1. Zr$_2$Ti$_3$Ge$_4$ [P2$_1$/c]: SevenNet-0 (machine-learned potential) bulk modulus 118 GPa